Formula & Space group & Functional & Remark & Result \\
\hline
cubic LaSn₃(110) deposited on cubic YP(100) & - & r2SCAN+rVV10 & - & work of separation 1.00 J/m2; minimum distance across the interface d_min 2.94 Å; CPD -0.681 eV \\
fcc Pt(111) deposited on orthorhombic Na₂PtO₂(011) & - & r2SCAN+rVV10 & - & minimum distance across the interface d_min 2.87 Å; potential step due to the interface dipole 3.62 eV \\
fcc Au(100) on triclinic In₄Sn₃O₁₂(001) & - & r2SCAN+rVV10 with HSE06 band edges & this method failed a lab check: a barrier's change between two metals on one substrate & electron barrier height 0.293 eV; hole barrier height 2.49 eV \\
intermetallic VNi₉Al₂ & P4/mmm, no. 123 & r2SCAN & the magnetic order is undecided & maximum local moment m_max 0.23 μB; magnetization 0.07 T; absolute spin polarisation at the Fermi level 75 %; E(lowest non-FM order) − E(FM) 1 meV per magnetic atom \\
fcc Ag(111) deposited on 4H SiC(11-20), coincidence cell 2 & - & r2SCAN+rVV10 & this method failed a lab check: work of separation & work of separation 1.83 J/m2 \\
AuMo deposited on amorphous SiO₂ & - & r2SCAN with HSE06 band edges & a learned potential made the glass; doubtful & hole barrier height 4.98 eV \\
zinc-blende ZnTe(100) on top of defect chalcopyrite ZnIn₂Te₄(100), coincidence cell 2 & - & r2SCAN+rVV10 with HSE06 band edges & - & valence band offset Ev(ZnTe) − Ev(ZnIn₂Te₄) 0.0457 eV; conduction band offset Ec(ZnTe) − Ec(ZnIn₂Te₄) 0.633 eV \\
interface between Pt(001) and La₂SiO₅(−101) & - & r2SCAN+rVV10 & - & interfacial separation 1.88 Å \\